compound & symmetry & method & remark & formation energy [eV per atom] \\
\hline
Ni₂CoFe & No. 139 & PET-OMat-S (machine-learned potential) & - & -0.06 \\
Y2LuHf3Ir6 & Immm & r²SCAN+SOC & - & -0.89 \\
Cd₆S₄SeTe & No. 156 & PBEsol & - & -0.56 \\
magnesium indium telluride & No. 40 & revTPSS & doubtful: it includes the strain energy of another functional's geometry & -0.45 \\
CoZrLiSi & No. 216 & r²SCAN & - & -0.56 \\
Ti₂SiCrC₄ & No. 156 & MACE-MPA-0 (machine-learned potential) & - & -0.01 \\
Cd₃Sn₂Se₂Te₃ & No. 166 & PET-OMat-S (machine-learned potential) & - & -0.35 \\
Ga₆Co₅Os & No. 71 & SOGGA & doubtful: it includes the strain energy of another functional's geometry & -0.31 \\
Ni₃Pd₃PtFe & No. 25 & SevenNet-0 (machine-learned potential) & - & 0.00 \\
AuCs₅O₂Se & No. 123 & PBEsol & - & -1.07 \\
HgBeGe₂As₄ & No. 40 & r²SCAN & - & -0.08 \\
Cu₇Rh₃ & No. 8 & PBEsol & - & 0.06 \\